Computed values

- ordered In<sub>0.2</sub>Ga<sub>0.8</sub>P [R3m, rhombohedral]: GGA-PBEsol calculated band gap E<sub>g</sub> 1.10 eV
- ordered Cd<sub>0.5</sub>Hg<sub>0.5</sub>O [R-3m, rhombohedral]: GGA-PBEsol crystal density 8.818 g/cm3, unit-cell edge length a 3.481 Å, unit-cell edge length c 18.57 Å, average nearest-neighbor distance at the 6-coordinate Cd site 2.304 Å
- scheelite-type GeHfO<sub>4</sub>: r²SCAN unit-cell edge length a 4.854 Å, unit-cell edge length c 10.52 Å, crystal density 8.443 g/cm3, ⟨d<sub>NN</sub>⟩ 1.831 Å [expt.: a = 4.85, c = 10.5 Å (scheelite)]
- AgGaV<sub>2</sub> [P4/mmm, tetragonal]: MACE-MPA-0 (machine-learned potential) Voigt–Reuss–Hill shear modulus 37.86 GPa, E<sub>VRH</sub> 104.3 GPa, C11 150.5 GPa, C12 144.8 GPa, C13 112.0 GPa, C33 246.0 GPa
- AlIrNbTi [F-43m, cubic], same cell size and shape as NbIrCuAl: MN15-L calculated band gap E<sub>g</sub> 0.00 eV
- brownmillerite Sr2In2O5 [Ima2]: r²SCAN static dielectric constant ε<sub>0</sub> 12.9
- Ca<sub>6</sub>SSe<sub>5</sub> [C2/m, monoclinic]: DFT-LDA (remark: doubtful) CBM effective mass 0.34 m_0
- AgScSe<sub>3</sub>Zn [Cm, monoclinic]: DFT-LDA calculated minimum direct energy gap 1.222 eV
- AgBiBr<sub>8</sub>Cr<sub>2</sub> [I422, tetragonal]: GGA-PBEsol (remark: not the ground state) ΔE<sub>f</sub> -0.61 eV per atom
- AlCuO<sub>8</sub>W<sub>2</sub> [C2/c, monoclinic]: GGA-PBEsol CBM effective mass 1.51 m_0
- Br<sub>4</sub>HgPbTl<sub>2</sub> [C2/m, monoclinic], -1.5% (010) biaxial strain: r²SCAN (remark: without LO-TO splitting) top zone-centre optical mode 129 cm-1
- MgO<sub>3</sub>Sb [R-3, rhombohedral]: SevenNet-0 (machine-learned potential) Voigt–Reuss–Hill shear modulus 61.48 GPa, E<sub>VRH</sub> 160.1 GPa, C11 226.2 GPa, C12 101.4 GPa, C13 87.05 GPa, C33 210.5 GPa
- PbSn2ZnTe4 [C2/m], on the lattice of CdSn2ZnTe4: GGA-PBEsol (remark: without LO-TO splitting) top zone-centre optical mode 133 cm-1
- Hf2ZrTaSi2 [Fmm2]: r²SCAN electrical resistivity at 300 K 26.5 micro-ohm cm
- As<sub>2</sub>FO<sub>4</sub>Tl [C2/m, monoclinic]: GGA-PBEsol average nearest-neighbor distance at the 8-coordinate As site 2.405 Å
- Sc<sub>2</sub>Se<sub>3</sub> [Pnma, orthorhombic], +3% (001) biaxial strain: PBE0+SOC calculated band gap E<sub>g</sub> 1.54 eV [expt.: unstrained Sc2Se3 (Fddd): band gap = 2.13 eV]